Computed values

With SevenNet-l3i5 (machine-learned potential), we obtain for monoclinic SnGeIn$_{4}$Te$_{8}$ (P2/m, No. 10) (remark: doubtful: it includes the strain energy of another functional's geometry) a formation energy of -0.2 eV atom⁻¹.
With DFT (PBEsol), we obtain for monoclinic Pb$_{3}$GeO$_{8}$ (P2, No. 3) a formation energy of -1.1 eV atom⁻¹.
Calculations on orthorhombic sodium cyanide (NaCN) (Pnma, No. 62) with DFT (PBEsol) yield a formation energy of -0.1 eV atom⁻¹. In experiments on NaCN (Fm-3m), the formation enthalpy is -87.5 kJ/mol, or -0.302 eV/atom (298 K).
With DFT (r2SCAN), we obtain for hexagonal Bi$_{2}$PdY$_{6}$ (P$\bar{6}$2m, No. 189) a formation energy of -0.7 eV atom⁻¹.
Calculations on monoclinic Ni$_{2}$Hf$_{3}$Si$_{2}$Ge$_{2}$ (Cm, No. 8) with AM05 (remark: doubtful: it includes the strain energy of another functional's geometry) yield a formation energy of -0.7 eV atom⁻¹.
With DFT (PBEsol), we obtain for hexagonal AlAuTi (P6$_{3}$/mmc, No. 194) a formation energy of -0.5 eV atom⁻¹.
With hybrid DFT (HSE06), we obtain for tetragonal In$_{2}$Ba$_{4}$O (I4$_{1}$/amd, No. 141) (remark: doubtful: it includes the strain energy of another functional's geometry) a formation energy of -1.0 eV atom⁻¹.
Calculations on tetragonal Ga$_{2}$Ir$_{4}$Sr$_{4}$SiGe (I4mm, No. 107) with vdW-DF-cx yield a formation energy of -0.6 eV atom⁻¹.
Calculations on orthorhombic GaIn$_{2}$P$_{2}$Sb (Imm2, No. 44) with mBEEF (remark: doubtful: it includes the strain energy of another functional's geometry) yield a formation energy of -0.3 eV atom⁻¹.
With AM05, we obtain for orthorhombic ordered Mg$_{0.25}$Cd$_{0.75}$O (Pmmm, No. 47) a formation energy of -1.4 eV atom⁻¹.
Calculations on RbCdSbBr6 (#149) with optPBE-vdW yield a formation energy of -1.2 eV atom⁻¹.
Calculations on monoclinic AgSrO$_{2}$ (C2/m, No. 12) with DFT (LDA) (remark: doubtful: it includes the strain energy of another functional's geometry) yield a formation energy of -1.8 eV atom⁻¹.